First-principles data

a mean-field microkinetic model on RPBE//rev-vdW-DF2 (worse than guessing on published processes) run on WOF4/SiCl4/H2 thermal ALD of WSi2 (dosed in that order) on Si-terminated t-WSi2(112) (t = tetragonal), doses: 10 Pa for 2 s then 100 Pa for 10 s then 100 Pa for 10 s, with 5 s purges (remark: this model missed its lab check; some by-products' volatility is assumed; saturation is unsure, as dense layers rebuild the surface; no growth of WSi2; that may be false, as this functional puts deposition too far uphill) finished: net Si gain per ALD cycle at a substrate temperature of 100 °C = 0.00 atoms/nm², net W gain per ALD cycle at a substrate temperature of 100 °C = 0.00 atoms/nm², net Si gain per ALD cycle at a substrate temperature of 200 °C = 0.00 atoms/nm², net W gain per ALD cycle at a substrate temperature of 200 °C = 0.00 atoms/nm², net Si gain per ALD cycle at a substrate temperature of 300 °C = 0.00 atoms/nm², net W gain per ALD cycle at a substrate temperature of 300 °C = 0.00 atoms/nm²
a mean-field microkinetic model on optB88-vdW//rev-vdW-DF2 (worse than guessing on published processes) run on three-step thermal ALD of TaSi2 with Ta(CH3)3Cl2, SiH4 and H2 pulses, in that order, on Si-terminated TaSi2(10-12), doses: 10 Pa for 2 s then 100 Pa for 10 s then 100 Pa for 10 s, with 5 s purges (remark: this model missed its lab check; the model has no sink for the precursor's carbon, so any that stays limits growth; saturation is unsure, as dense layers rebuild the surface; no growth of TaSi2, with solid SiC favoured; that may be false, as this functional puts deposition too far uphill; a gap in growth may be false, as a full layer can jam in the model) finished: net Si gain per ALD cycle at a substrate temperature of 300 °C = 0.0076 atoms/nm², net Ta gain per ALD cycle at a substrate temperature of 300 °C = 0.00 atoms/nm², net Si gain per ALD cycle at a substrate temperature of 400 °C = 0.036 atoms/nm², net Ta gain per ALD cycle at a substrate temperature of 400 °C = 0.018 atoms/nm²
a mean-field microkinetic model on optB88-vdW//rev-vdW-DF2 (worse than guessing on published processes) run on TiSi2 thermal ALD (TiI4 → SiCl4 → H2) on Si-terminated C54-TiSi2(111), doses: 10 Pa for 2 s then 100 Pa for 10 s then 100 Pa for 10 s, with 5 s purges (remark: this model missed its lab check; saturation is unsure, as dense layers rebuild the surface; no growth of TiSi2; that may be false, as this functional puts deposition too far uphill) finished: net Si gain per ALD cycle at a substrate temperature of 300 °C = 0.13 atoms/nm², net Ti gain per ALD cycle at a substrate temperature of 300 °C = 0.13 atoms/nm², net Si gain per ALD cycle at a substrate temperature of 400 °C = -0.13 atoms/nm², net Ti gain per ALD cycle at a substrate temperature of 400 °C = -0.063 atoms/nm²
a mean-field microkinetic model on optB88-vdW//rev-vdW-DF2 (worse than guessing on published processes) run on thermal ALD of TiSi on Si-terminated TiSi(210) (axes b < c < a) from TiI4, then Si2H6, doses: 10 Pa for 2 s then 100 Pa for 10 s, with 5 s purges (remark: this model missed its lab check; some by-products' volatility is assumed; no growth of TiSi; that may be false, as this functional puts deposition too far uphill) finished: net Si gain per ALD cycle at a substrate temperature of 400 °C = 0.023 atoms/nm², net Ti gain per ALD cycle at a substrate temperature of 400 °C = 0.011 atoms/nm²